First-principles data

Compound; Case; Method; Minimum Sn-Si distance [Å]; Minimum Sn-Ti distance [Å]; Bader charge of the Sn solute [e]; Expansion normal to the boundary relative to the clean boundary [Å]
Sn substitutionals on Si sites at the (113) TB in C54 TiSi₂; 2.79 solute atoms per nm², with a the shortest axis and c the longest; r²SCAN; 2.72; 2.80; -0.10; 0.12